At the PBEsol level, Os substituting for Fe (site 2 of 3) in Fe6GaSi (P4/mmm) (16.7% Os) shows a density of states N(E) averaged over approximately EF ± 0.4 eV of 1.121 states/eV per atom, a spin polarisation of the electronic states near the Fermi level of 12.63 %, a total spin moment per cell of 8.434 Bohr magnetons and a largest local magnetic moment (spin contribution) of 2.353 Bohr magnetons.
According to r2SCAN, Ga-site Pb (5-fold site) in Ba2CuGa3Al4 (C222) (1 in 9) has an energy of substitution of 0.5 eV.
According to r2SCAN, the V2FeGa(1 1 0) surface (Ama2) (3.7 Å film) has a work function of 4.3 eV.
At the SCAN+rVV10 level, a neutral vacant Se site (site 4 of 4) in Hf3TaS4Se4 (Cm) (24-atom cell, from the pure elements) (remark: doubtful: it includes the strain energy of another functional's geometry) shows an E_f of 3.9 eV.
At the PBEsol level, a (010)-oriented film of Ba3In2Bi4 (about 7 Å thick (on the ordered crystal's own axes), with Ga for the outermost In) shows a conduction band minimum below the vacuum level of 3.1 eV.
At the PBEsol level, Au-site Hg in La2Ni4AuSb3 (P-4m2) (1 in 4) shows an energy of substitution of 0.3 eV.
According to HSE06, Se-site Cl in PtPdTe2Se2 (P2_1/c) (1 in 8) has a calculated E_LUMO − E_HOMO of 0.000 eV.
According to LDA, In substituting for Si (site 1 of 2) in alpha-SrSiO3 (C2/c) (1 in 6) has a total spin moment per cell of 0.996 Bohr magnetons and a largest local magnetic moment (spin contribution) of 0.141 Bohr magnetons.
According to PBEsol, the (010) surface of RbCl2F (Cm) (4.6 Å film) has a VBM depth below vacuum of 6.7 eV.
At the r2SCAN+SOC level, a neutral vacant Rh site (site 1 of 3) in Ti4Rh5Cu (P4/mmm) (40-atom cell, from the pure elements) (remark: doubtful: it includes the strain energy of another functional's geometry) shows an E_f of 2.1 eV.
According to HSEsol, the Ag2TeI4(1 0 1) surface (I4/m) (11.0 Å film) has a calculated bandgap energy of 2.4 eV.
According to HSE06, a neutral vacant Nb site (next to 2 Cu, 10 Nb and 2 Ni) in Nb6NiCu (I4/mmm) (32-atom cell) has a density of states N(E) averaged over approximately EF ± 0.4 eV of 0.726 states/eV per atom.